Simulation summary

subsurface B_i in NiSi2(111) (Si termination), 2.0 × 10¹⁴ B atoms/cm², most stable position down to a depth of 2.58 Å | BEEF-vdW on rescaled rev-vdW-DF2 geometries (remark: the same calculation in rev-vdW-DF2 missed its lab check on pure metals; a host atom moved far off its site; metastable, as a structure with a displaced host atom lies lower) | absorption energy (B taken from gaseous BH3 minus 3/2 H2, negative if exothermic) 1.40 eV | energy relative to B on the surface 0.42 eV
Si(110) with one H on every top Si atom after H→I exchange of 2.4 per nm², reaction H(surface) + 1/2 I2(g) → I(surface) + 1/2 H2(g), simulation cell with a 1.25 nm² cross-section parallel to the surface | r2SCAN+rVV10 (remark: this method missed its lab check on metals) | mean reaction energy (from zero up to this coverage) -0.94 eV
clean Mo(110), C atom (in C4H11NSi; bonded to 2 H, N and C, and to Mo of the surface) of reacted SiH3(NEt2) (split into C4H11NSi (on Mo) and 2 × H (on Mo)), areal coverage of 0.89 per square nanometer | r2SCAN ΔSCF on r2SCAN+rVV10 geometries (remark: not checked against measurements; other products may be lower) | core-level C 1s binding-energy shift (relative to C bonded to 2 H, N and C in gaseous SiH3(NEt2), after adding the adsorbate-free surface's work function) -0.70 eV | initial-state part of the C 1s shift (relative to C bonded to 2 H, N and C in gaseous SiH3(NEt2), after adding the adsorbate-free surface's work function) 2.02 eV | final-state (screening) part of the C 1s shift (relative to C bonded to 2 H, N and C in gaseous SiH3(NEt2), after adding the adsorbate-free surface's work function) -2.72 eV
α-quartz SiO2(0001) surface with 9.7 geminal silanols/nm², band of the rock of CH3 bonded to Si (the highest in wavenumber of 3 such; 3 modes per cell) at the reacting site after the step O-H* + SiMe3(NMe2) → O-SiMe3* + HNMe2, cell covering 1.4 square nanometres | r2SCAN+rVV10 (remark: the product may have lower forms) | share of the named motion in the band 67 %
vapor-phase oxidative addition (OA) step IrH(CO)3 + SiH2Cl2 → IrH(SiH2Cl)Cl(CO)3 | ωB97X-D3(BJ) | Hirshfeld charge on the Ir in the product 0.04 e
substrate-free HfO2 film 6 cation layers thick, cut parallel to the (001) plane of the antipolar Pbca crystal, indices referred to a 10.0 × 5.2 × 5.0 Å cell, clean surfaces, 2 La substituting for Hf and 1 O vacancy per 52 Å² surface cell, dopants in the top cation layer | PBEsol on r2SCAN+rVV10 geometries (remark: not checked against measurements) | solution energy (taking up hexagonal La2O3 and giving off monoclinic HfO2) -0.548 eV per La | change on doping in the vacuum-level step (face near the dopants minus far face) -2.24 eV
fluorinated w-ZnO(10-10), 11.9 F nm⁻², C atom (bonded to 3 H and Si; one of 3 alike) of intact adsorbed SiMe3Cl, areal coverage of 0.75 per square nanometer | r2SCAN ΔSCF on r2SCAN+rVV10 geometries (remark: not checked against measurements; the surface is metastable, as it has a lower form; at best metastable, as a reacted form is lower; a bond of the surface opens) | core-level C 1s binding-energy shift (relative to C bonded to 3 H and Si in gaseous SiMe3Cl) 0.56 eV | initial-state part of the C 1s shift (relative to C bonded to 3 H and Si in gaseous SiMe3Cl) 1.40 eV | final-state (screening) part of the C 1s shift (relative to C bonded to 3 H and Si in gaseous SiMe3Cl) -0.84 eV
WO3 in the amorphous state, reaction W-O + H2 → W-H + H-O of one molecule with one W-O bond, avg. over 3 typical bond sites | r2SCAN+rVV10 (remark: this method missed its lab check on reaction energies; a learned potential made the glass; its cells are open ones, with large voids; the search is unsure in glasses with a metal; reducing the cations instead may be far more favourable; at some sites the attacked bond doesn't fully break) | reaction energy (from the free gas and the empty glass, negative if favourable) 0.77 eV
monoclinic HfO2 (P21/c), Ta on Hf's site next to Zr on Hf's site, charge -1, spin 1, about C1 symmetry, nucleus: O with 1 Zr at 2.15 Å, 2 Hf at 2.15 to 2.23 Å and 1 Ta at 2.20 Å, 2.2 Å from the atom with the most spin | DD-PBE0 on HSE06 geometries | isotropic ¹⁷O hyperfine coupling a 1.98 MHz | axial ¹⁷O hyperfine coupling b (A∥ = a + 2b) -2.27 MHz | quadrupole coupling eQVzz/h of ¹⁷O -0.99 MHz | net spin on the atom (in its Voronoi cell) 0.084 electrons
non-crystalline Ga-Zn oxide of metal composition Ga:Zn = 1:5, Zn atom (bonded to 4 O; 3.86 Å from the defect) at interstitial H (charge -1; as a hydroxyl; nearest metals Ga at 2.2 Å, Ga at 2.5 Å, Zn at 2.6 Å, Zn at 2.6 Å and Zn at 2.9 Å) | HSE06 on r2SCAN geometries (remark: such values missed their lab check; a learned potential made the glass; it may ionize in a larger cell; metals trap two of the electrons, and in HSE06 such forms are almost never as stable as charge +1) | quadrupole coupling C_Q of ⁶⁷Zn 23.4 MHz
fourth intermediate in the aqueous cleavage of the Si-N bond of Si(OSiH3)(NH2)2-NHSiH3 (a cluster model of silicon oxynitride) by HF2⁻ with NH4⁺, 3 further explicit waters, etchant at 1 mol/L, its parts already together, associative path; at this point: adduct | B3LYP-D4/C-PCM | Si-N distance (bond to the leaving group) 1.956 Å
SiH3SiH2SiH2 adsorbed on Si-terminated tetragonal MoSi2(112) precovered with 3.6 (Cp) per nm², 1.65 nm² of surface per periodic cell | optB88-vdW//rev-vdW-DF2 (remark: the same calculation in rev-vdW-DF2 missed its lab check on clean surfaces; the layer rearranges into a higher form than its reference, and a lower one may exist; the search may have missed a lower arrangement of the layer) | formation energy (against SiH4(g) and H2(g)) -0.17 eV
rhenium (Re) (P63/mmc), Zr diffusing by the vacancy mechanism, substituting for Re, as a complex with a vacant Re site | optB86b-vdW on r2SCAN geometries (remark: not checked against measurements) | migration barrier (within the (001) plane) 1.76 eV | upper bound on the migration barrier (in all three dimensions) 1.83 eV | top of the highest hop in which the guest moves (above the lowest guest-vacancy pair) 1.76 eV | solute-vacancy binding energy (positive if they attract) 0.64 eV
zircon-type hafnium silicate, B-on-Si substitution neighboring a Si-on-Hf antisite defect, charge 0, spin 1/2, about C1 symmetry, nucleus: Hf with 8 O at 2.00 to 2.49 Å, 2.49 Å from the atom with the most spin | r2SCAN on HSE06 geometries (remark: a lower, rearranged state exists) | net spin on the atom (in its Voronoi cell) -0.010 electrons
fivefold site of CrF3(01-12), reaction Cr* + F* + H(Me2amd)(g) → Cr(Me2amd)* + HF(g) (Me2amd = N,N'-dimethylacetamidinate) at a top Cr atom (originally bonded to 5 F), simulation cell with a 1.27 nm² cross-section parallel to the surface | RPBE//r2SCAN+rVV10 (remark: not checked against measurements) | reaction energy of the ligand's uptake -0.27 eV
splitting of CHNC* into co-products CH* and CN* on the (111) face of platinum | harmonic transition-state theory on r2SCAN+rVV10//rev-vdW-DF2 (remark: the same calculation in rev-vdW-DF2 missed its lab check on barriers) | log10 of the forward rate constant in s⁻¹ (200 °C) 5.0 | log10 of the forward rate constant in s⁻¹ (300 °C) 6.5 | log10 of the forward rate constant in s⁻¹ (400 °C) 7.5 | log10 of the backward rate constant in s⁻¹ (300 °C, per site at unit coverages) 0.0
β-silicon nitride, Al-on-Si substitution neighboring a Si-on-N antisite defect, charge +1, spin 1/2, on the N site with 3 Si at a mean 1.73 Å, about C1 symmetry, nucleus: Al with 3 N at 1.77 to 1.79 Å and 1 Si at 2.49 Å, part of the defect, 2.49 Å from the atom with the most spin | HSE06 hybrid DFT (remark: this charge is never the stable one) | quadrupole coupling eQVzz/h of ²⁷Al 24.7 MHz | field-gradient asymmetry η 0.24 | net spin on the atom (in its Voronoi cell) 0.096 electrons | net p spin on the atom (in its PAW sphere) 0.016 electrons | net d spin on the atom (in its PAW sphere) 0.020 electrons
hydroxylated α-Al2O3(0001) surface with 15.3 bridging OH groups per nm², N atom (in a molecule with no bond to the surface; bonded to H, C and Si; donating an H bond to O) of intact adsorbed SiH2(NHtBu)2, areal coverage of 0.73 per square nanometer | PBEsol ΔSCF on r2SCAN+rVV10 geometries (remark: its lab check passed, but had no case like this) | core-level N 1s binding energy (from the vacuum level of the adsorbate-free surface, calibrated to one measured line) 402.52 eV
ordered Mg0.75Cd0.25Te (P-43m), Co-on-Cd substitution, ordered alloy | HSE06 hybrid DFT (remark: this method missed its lab check on levels) | zero phonon line (hole capture at charge -1) 2.29 eV | relaxation energy (hole capture at charge -1) 0.20 eV | mean phonon energy (hole capture at charge -1) 30 meV | lower bound on the Huang Rhys factor (hole capture at charge -1) 6.6 | classical barrier to nonradiative capture (hole capture at charge -1) 5.53 eV | emission peak if radiative (hole capture at charge -1) 2.09 eV
non-crystalline In-Ga oxide of metal composition In:Ga = 2:1, Ga atom (bonded to 5 O; 3.84 Å from the defect) at an O vacancy (charge +2; the missing O was bonded to 2 In and 2 Ga; nearest metals In at 1.8 Å, Ga at 2.1 Å, In at 2.2 Å, Ga at 2.6 Å and Ga at 3.4 Å) | r2SCAN meta-GGA (remark: not checked against measurements; a learned potential made the glass; includes a lasting rearrangement of the glass; without the cell's charged background, about 0.2 eV higher per unit of positive charge; with the core hole its sign may differ) | initial-state Ga 1s binding-energy shift (relative to its element's mean in the defect-free film) -0.06 eV | initial-state Ga 1s binding-energy shift (relative to the same atom without the defect) 0.01 eV
CaO (Fm-3m), in shear on (111) along [11-2], other stresses relaxed | HSE06 on r2SCAN geometries (remark: past the first instability in r2SCAN; on a coarse k-mesh that may miss the band edges) | band gap (at r2SCAN's highest stress) 3.54 eV
the reactant complex of the gas-phase protolysis SiF4 + HN(CH3)2 → SiF3N(CH3)2 + HF, singlet | ωB97X-D3(BJ) | H-F distance (bond that the reaction forms) 2.53 Å | H-F Mayer bond order (bond that the reaction forms) 0.00
Si-C bond oxidation in Si(OH)F2-CH3 (cluster model of a low-k organosilicate) by HO2⁻, aqueous phase, stepwise oxidation mechanism, 3 additional explicit waters, etchant concentration 1 mol/L | ωB97M-V/SMD//B3LYP-D4 (remark: this method missed its lab check) | electronic energy of the reactant complex relative to the separated reactants -79.6 kJ/mol | electronic energy of the first transition state relative to the separated reactants (Si-O forms) -36.4 kJ/mol | electronic energy of the intermediate relative to the separated reactants (adduct) -78.5 kJ/mol | electronic energy of the product complex relative to the separated reactants -441.2 kJ/mol
amorphous 2:1:2 indium-gallium-zinc oxide, Zn atom (bonded to 5 O; 3.88 Å from the defect) at an O vacancy with one H 2.9 Å away (charge -1; as H on metal; the missing O was bonded to 2 Ga and 1 Zn; the metals nearest to the vacant site are In at 2.1 Å, In at 2.1 Å, Zn at 2.2 Å, Zn at 3.3 Å and Ga at 3.4 Å) | LAK on r2SCAN geometries (remark: such values missed their lab check; a learned potential made the glass; it may ionize in a larger cell; metals trap two of the electrons, and in HSE06 such forms are almost never as stable as charge +1; includes a lasting rearrangement of the glass) | quadrupole coupling C_Q of ⁶⁷Zn -18.5 MHz